Calculated properties

When the N_O–Ti_Hf center in HfO2 (space group #29) (charge 0, spin 1/2, on the O site with 3 Hf at a mean 2.10 Å, about C1 symmetry, nucleus: N with 1 Ti at 1.94 Å and 2 Hf at 2.26 Å, part of the defect and with the most spin) is calculated with DD-PBE0 on HSE06 geometries (remark: this charge is never the stable one; the electron may be partly the host's own), the isotropic ¹⁴N hfcc is 20.1 MHz, the ¹⁴N anisotropic hyperfine constant b (A∥ = a + 2b) is 36.6 MHz, the e²Qq/h (¹⁴N) is 5.50 MHz and the Voronoi spin population of the atom is 0.836 electrons.
When the C_As–Si_Al center in zinc-blende AlAs (charge 0, C3v symmetry, local vibrational mode: the 4th highest of 5 found about its light atoms, 2-fold degenerate, in a phonon gap) is calculated with r²SCAN (remark: its lab check passed, but had no case like this; further local modes may be missing), the harmonic vibrational frequency shift on substituting ³⁰Si for the defect's ²⁸Si is -0.6 cm-1 and the ¹²C→¹³C isotope shift of the harmonic frequency for the defect's C atom is -1.0 cm-1.
We ran DD-r²SCAN on a Mo_Sn center in tetragonal rutile SnO2 (most stable geometry for each charge state) (remark: the supercell may bias an open shell's anisotropy; not checked against measurements) and found that its lowest principal value of the force dipole tensor at defect charge q = 0 (positive when it dilates the crystal) is -2.5 eV, its median of the three elastic dipole tensor eigenvalues for the defect with charge 0 (positive when the crystal tends to expand) is -2.5 eV and its largest eigenvalue of the defect force-dipole tensor at charge 0 (positive when the defect expands the lattice) is -0.1 eV.
We ran r²SCAN ΔSCF on HSE06 geometries on a C atom (bonded to 3 Si at 1.77 to 1.78 Å; 2.1 Å from the defect's centre; 6.7 Å into the 4H-SiC from the other interface) at a Si vacancy (charge -3; spin moment 1 μB; 6.8 Å into the 4H-SiC from the interface) in a stack of SiO2/4H-SiC(11-20) (remark: atoms' shifts narrowly missed their lab check; one small model of the interface; the mean of any spin-split line) and found that its C 1s BE shift (reference: mean peak position inside defect-free 4H-SiC) is -3.10 eV.
We ran r²SCAN on bismuth-doped β-Ga2O3 (C2/m) at a doping level of 6.3×10²⁰ cm⁻³ (1.67% of the gallium sites) (neutral impurity under periodic boundary conditions, site surrounded by 6 O, cell held at the undoped r2SCAN lattice, without spin-orbit coupling) (remark: not checked against measurements) and found that its shift of the lowest split CBM level upon doping is -1.790 eV, its spectral weight of the lowest level of the split conduction band edge is 14 %, its dopant-induced shift of the second-lowest CBM sublevel is 0.177 eV and its CB-edge spectral weight in the 2nd-lowest split level is 85 %.
When the Zn_Al–Zn_Al center in α-Al2O3 (charge +1, spin 3/2, about C1 symmetry, nucleus: Al with 6 O at 1.83 to 1.98 Å, 1.95 Å from the atom with the most spin) is calculated with PBEsol on HSE06 geometries (remark: the ground state is unsure; the isotropic part lacks core polarization), the isotropic hyperfine parameter a for ²⁷Al is -6.96 MHz and the b(²⁷Al) = (A_∥ − A_iso)/2 is -0.16 MHz.
When the Li_Zn–W_In center in InGaZnO4 (space group #10) (Ga and Zn ordered in rows, charge 0, spin 1, on the In site with 6 O at a mean 2.19 Å, about C1 symmetry, nucleus: Li with 4 O at 1.96 to 2.05 Å, part of the defect, 3.51 Å from the atom with the most spin) is calculated with HSE06 (remark: sensitive to the k-mesh), the ⁷Li A-tensor eigenvalue with the smallest absolute value is -0.34 MHz, the intermediate-magnitude principal value of the ⁷Li hyperfine tensor is -0.37 MHz and the largest-magnitude principal component of the ⁷Li HFC tensor is 1.68 MHz.
We ran rev-vdW-DF2 on the band of the bend of OH bonded to Hf and Si (the higher in wavenumber of 2 such; one mode per cell) at the reacting site after the step B-O-H* + Hf(NMe2)4 → B-O-Hf(NMe2)3* + HNMe2 (earlier: BCl3 binds at O-H and loses Cl as HCl, then H2O replaces the grafted group's Cl with OH, releasing HCl (twice)) on alpha-cristobalite SiO2 (101) surface carrying 4.9 × 10¹⁴ single silanols/cm² (1.6 nm² supercell) (remark: such values missed their lab check in r2SCAN+rVV10; the product may have lower forms) and found that its harmonic frequency ω is 911 cm-1.
When the reaction AlI3* → AlI2* + I* on Al/Co-terminated CoAl(110) precovered with 6.6 CO per nm² (0.91 nm² cell) is calculated with rev-vdW-DF2 (remark: this method missed its lab check on clean surfaces' barriers; the saddle has no imaginary mode on a rigid slab; the layer rearranges into a higher form than its reference, and a lower one may exist), the forward activation barrier from the adsorbed reactant is 0.51 eV and the E_TS − E(gas-phase reactant) is -0.92 eV.
When Ge–O bond cleavage in Ge(OH)-OGeOH (a cluster model of GeO) by HF in aqueous solution (3 additional explicit H₂O, etchant at 1 mol L⁻¹, associative reaction path) is calculated with r²SCAN-D4/SMD//B3LYP-D4 (remark: this method missed its lab check; the change with temperature is unreliable; rough, as its top isn't a saddle), the log10 of the reaction rate per bond in 1/s from the Eyring equation at 80 °C with 1 M etchant is 8.6.
We ran r²SCAN+rVV10 on the etch step *AlH2 + *H → AlH3(g) (the Al is an adatom, and takes H from the terrace) on Al(111) with 8.2×10¹⁴ cm⁻² H adsorbed on the terrace (surface unit cell of 1.10 nm²) (remark: not checked against measurements; includes a rearrangement of the surface) and found that its surface reaction energy before product desorption is -0.07 eV and its product desorption energy is 0.77 eV.
When the Hf_Al–Si_Al center in wurtzite AlN (space group #186) (charge +1, spin 1/2, about C1 symmetry, nucleus: Al with 4 N at 1.87 to 1.90 Å, 3.03 Å from the atom with the most spin) is calculated with r²SCAN on HSE06 geometries (remark: sensitive to the k-mesh; the isotropic part lacks core polarization), the isotropic hyperfine parameter a for ²⁷Al is 40.3 MHz and the b(²⁷Al) = (A_∥ − A_iso)/2 is -0.38 MHz.
When an O atom (neighbours Ga at 1.82 Å (which has 4 O), Zn at 1.96 Å (4 O), Zn at 1.97 Å (4 O)) in a-Ga-Zn-O (cation ratio Ga:Zn = 1:5) (pristine structure from quench run 4) is calculated with LAK ΔSCF on r²SCAN geometries (remark: not checked against measurements; a learned potential made the glass), the O 1s core-level binding energy shift relative to the O average in the defect-free film is 0.01 eV.
When the gas-phase electron-impact dissociative ionization Nb(NH2)5 + e⁻ → NH2⁺ + Nb(NH2)4 + 2e⁻ is calculated with CCSD(T)//ωB97X-D3(BJ) (remark: not checked against measurements), the thermochemical onset at 0 K is 13.99 eV.
We ran PW6B95-D3(BJ) on a saddle from the learned potential OrbMol-v2 on the gas-phase ligand exchange Rh(acac)(cod) + AlH(CH3)2 → RhH(cod) + Al(acac)(CH3)2 (acac: acetylacetonate, cod: 1,5-cyclooctadiene) (remark: not checked against measurements; DFT didn't confirm this saddle) and found that its relative electronic energy of the singlet TS for step 2 of 2 (separated reactants taken as zero) is -127.0 kJ/mol.
When Ba/Ta co-substituted Pca2₁ ZrO2 (Ba on 3.12% of cation sites, Ta on 6.25% of cation sites) (fully relaxed, one Zr29Ta2BaO64 SQS, uniform switching through the tetragonal P4_2/nmc structure) is calculated with GGA-PBEsol (remark: the same calculation in r2SCAN+rVV10 missed its lab check; real films switch at far lower fields), the intrinsic coercive field from max. dE/dP along the path, forward switching is 11.9 MV/cm and the intrinsic E_c from the steepest slope of the path (backward) is 10.8 MV/cm.
When a Se_O center in β-Ga2O3 (space group #12) (3-coordinate O site, mean O–Ga bond length 1.91 Å, spin-only moments 1 μB (charge +3) and 0 μB (charge +2)) is calculated with DD-r²SCAN (remark: one charge is never the lowest (negative U)), the (+3/+2) charge transition level above the VBM is 1.39 eV and the (+3/+2) charge transition level below the CBM is 4.15 eV.
When an O vacancy with added H near the interface of amorphous Al2O3 on β-Ga2O3(-201) (3.3 Å into the β-Ga2O3 from interface 1) is calculated with TASK (remark: one site in one model; shallow levels aren't counted; the passivant doesn't stay bonded at the defect), the favored defect charge state with the Fermi level at E_V of β-Ga2O3 is 3 e and the thermodynamically stable charge state with Fermi level at the conduction band edge of β-Ga2O3 is 1 e.
We ran PBEsol ΔSCF on r²SCAN geometries on the Ta_Mo–Vac_S center in 2H-MoS2 (2H polytype, at the measured lattice, charge -1, atom: S with 2 Mo at 2.38 Å and 1 Ta at 2.41 Å, 2.4 Å from the defect) (remark: such values missed their lab check, which had only other elements) and found that its S 2p BE shift vs. pristine crystal is -0.67 eV.
When an ordered monolayer of the amine C18H39N (R-NH2 → RNH2*, R = octadecyl) on pristine (110) surface of rutile GeO2 is calculated with rev-vdW-DF2 (remark: not checked against measurements; sensitive to the slab's thickness; a small difference, which magnifies errors; at one density or more, not every molecule is bonded to the surface), the ΔE per added molecule (3.74 → 4.20 molecules/nm², ΔE < 0 favorable) is -1.8 eV.
When RhF6 adsorbed on Rh(111) already carrying 9.9 H adatoms per square nanometre (1.01 nm² surface supercell) is calculated with RPBE//rev-vdW-DF2 (remark: the same calculation in rev-vdW-DF2 missed its lab check on clean surfaces), the adsorption energy ΔE_ads (exothermic negative) is -2.81 eV and the change in E_ads with respect to the pristine surface (positive = less strongly bound) is 0.25 eV.
When the C_B–Mg_B center in h-BN (space group #194) (at the measured lattice, charge -1, spin 1/2, about C1 symmetry, nucleus: B with 3 N at 1.43 to 1.44 Å, 2.47 Å from the atom with the most spin) is calculated with HSE06 (remark: this charge is never the stable one; in a test radical the isotropic part was over 25% off the all-electron value), the smallest-magnitude principal value of the ¹¹B hyperfine tensor is -0.61 MHz, the middle ¹¹B hyperfine tensor eigenvalue (ordered by magnitude) is 1.12 MHz, the ¹¹B principal hyperfine component A_zz (largest in magnitude) is 4.50 MHz and the part of the ¹¹B hyperfine constant a_iso due to core-electron spin polarization is -2.65 MHz.
When an O atom (bonded to 1 In and 2 Ga; 3.90 Å from the defect) at an O vacancy holding one H (charge -1; as H on metal; the missing O was bonded to 2 In and 1 Ga; nearest metals Ga at 1.5 Å, In at 1.8 Å, In at 2.3 Å, Ga at 3.0 Å and Ga at 3.3 Å) in a-In-Ga-O (cation ratio In:Ga = 1:1) is calculated with r²SCAN (remark: not checked against measurements; a learned potential made the glass; it may ionize in a larger cell; metals trap two of the electrons, and in HSE06 such forms are almost never as stable as charge +1; without the cell's charged background, about 0.2 eV higher per unit of positive charge; with the core hole its sign may differ), the initial-state contribution to the O 1s binding energy shift from the average over O atoms in the defect-free film is 0.55 eV and the initial-state O 1s core-level binding energy shift relative to the same atom in the defect-free structure is 0.24 eV.
When the reaction MoO2(acac)2* + O* → MoO2(CH3C(O)CC(CH3)O)(acac)* + OH* on Mo(110) precovered with 9.1 O per nm² (1.75 nm² cell, acac: acetylacetonate) is calculated with r²SCAN+rVV10//rev-vdW-DF2 (remark: the same calculation in rev-vdW-DF2 missed its lab check on clean surfaces' barriers), the E_a relative to separately adsorbed reactants is 1.70 eV.
We ran PBEsol on r²SCAN geometries on V substituting for Si at the I3-type (T2) stacking fault on the (0001) plane of Si (space group #194) (charge state +1) (remark: not checked against measurements; the charge may not stay on the guest; the cell has no gap, so the charge may not stay on the guest) and found that its segregation energy at the site closest to the fault plane (negative = bound) is 0.050 eV and its minimum segregation energy among sites near the fault, negative if attractive is 0.007 eV.
We ran HSE06 on r²SCAN geometries on an In atom (bonded to 5 O; 3.76 Å from the defect) at an O vacancy holding one H (charge -1; as H on metal; the missing O was bonded to 4 In; nearest metals In at 1.9 Å, In at 2.0 Å, In at 2.3 Å, In at 2.9 Å and Zn at 3.7 Å) in a-In-Zn-O (cation ratio In:Zn = 5:1) (remark: such values missed their lab check, which had only other elements; a learned potential made the glass; it may ionize in a larger cell; metals trap two of the electrons, and in HSE06 such forms are almost never as stable as charge +1) and found that its C_Q (e²qQ/h) of ¹¹⁵In is 249 MHz.
We ran PBEsol on HSE06 geometries on the Al_Si–F_C center in 4H-SiC (space group #186) (4H polytype, charge +1, spin 1/2, on the hexagonal site of Si and the quasi-cubic site of C, about Cs symmetry, nucleus: Si with 4 C at 1.87 to 1.91 Å, 2.89 Å from the atom with the most spin, mean of 2 alike) (remark: this charge is never the stable one) and found that its Voronoi spin population of the atom is 0.016 electrons.
We ran TASK on r²SCAN+rVV10 geometries on Cl-doped HfS2 (P3̅m1), 5.56% Cl_S, 1.7×10²¹ cm⁻³ (layered bulk, periodic dopants (q = 0), undoped r2SCAN+rVV10 cell, w/o SOC) (remark: the same calculation in HSE06 missed its lab check) and found that its optical mass m_opt of the unperturbed host bands filled to the same electron concentration is 0.733 m₀ and its unscreened intraband plasma energy ħω_p of the dopant-free host with the Fermi level rigidly shifted to the same electron density is 1.76 eV.
We ran HSE06 on r²SCAN geometries on an O atom (bonded to 1 Ga and 2 Zn; to 1 Ga and 3 Zn without the defect; 3.07 Å from the defect) at an O vacancy (charge +2; the missing O was bonded to 1 Ga and 3 Zn; nearest metals Ga at 2.2 Å, Zn at 2.7 Å, Zn at 2.8 Å, Zn at 2.8 Å and Zn at 3.1 Å) in a-Ga-Zn-O (cation ratio Ga:Zn = 1:1) (remark: such values missed their lab check; a learned potential made the glass; includes a lasting rearrangement of the glass) and found that its ¹⁷O quadrupolar coupling constant C_Q is 4.26 MHz.
When gaseous WOF (name: fluorooxotungsten) is calculated with binary-encounter-Bethe (BEB) theory on G0W0 levels//ωB97X-D3(BJ) (remark: not checked against measurements), the peak electron-impact total ionization cross section (TICS) is 7.85 Å² and the energy of the electron-impact ionisation cross-section maximum is 87 eV.
When HCOO adsorbed on Ir(211) precovered with 12.8 F per nm² (1.09 nm² cell) is calculated with r²SCAN+rVV10//rev-vdW-DF2 (remark: the same calculation in rev-vdW-DF2 missed its lab check on clean surfaces), the formation energy w.r.t. H2O(g) + CH4(g) + H2(g) is 1.64 eV and the change in E_ads with respect to the pristine surface (positive = less strongly bound) is 1.17 eV.
When subsurface interstitial B under the Si/Ti-terminated Ti5Si3(0001) surface (2.1 B atoms/nm², most stable site 2.15 to 4.3 Å deep) is calculated with BEEF-vdW on rescaled rev-vdW-DF2 geometries (remark: the same calculation in rev-vdW-DF2 missed its lab check on pure metals), the B absorption energy E_abs referenced to gas-phase BH3 − 3/2 H2 (negative values are exothermic) is -2.02 eV and the ΔE vs. B(ads) is -1.83 eV.